When ScHf4Rh5 in P4/mmm is calculated with r²SCAN, the V/N is 17 Å³ per atom.

We ran PET-OMAD-S (machine-learned potential) on BaMgAgGe2 in I-4m2 and found that its elastic stiffness coefficient c<sub>44</sub> is 45.19 GPa, its isotropic Poisson ratio (VRH) is 0.227, its polycrystalline P-wave velocity is 4.117 km/s, its polycrystalline shear wave velocity is 2.447 km/s and its Debye characteristic temperature from elastic data is 284.1 K.

When the (100) face of LaMn<sub>2</sub>SiN in No. 63 (5.7 Å film) is calculated with HSE (remark: not the ground state), the computed VBM–CBM gap is 0.0 eV.

We ran LDA on a neutral H interstitial in HfGe5N8 in R-3m (28-atom cell) and found that its computed maximum bandgap in the neighbourhood of the Fermi energy is 0.936 eV and its computed energy separation between the highest filled and lowest empty states is 0.000 eV.

We ran r²SCAN on the (010) face of Cd<sub>2</sub>HgSeTe<sub>2</sub> in No. 8 (6.8 Å film) and found that its computed min. direct gap is 1.563 eV.

We ran HSE on Bi substituting for Te in Ga2S2Te in I41md (1 in 8) and found that its computed maximum bandgap in the neighbourhood of the Fermi energy is 1.568 eV, its computed energy separation between the highest filled and lowest empty states is 1.568 eV, its total magnetic moment per cell is 1 μB and its largest on-site spin moment is 0.364 μB.

When a neutral Ti vacancy (site 2 of 2) in TiSnS2Se2 in P3m1 (48-atom cell, from the pure elements) is calculated with r²SCAN+rVV10 (remark: doubtful: it includes the strain energy of another functional's geometry), the energy of formation is 6.1 eV.

We ran r²SCAN on Mo<sub>V</sub> in KVCl<sub>6</sub> in No. 216 (1 in 4) and found that its total magnetic moment per cell is 1 μB and its largest on-site spin moment is 0.586 μB.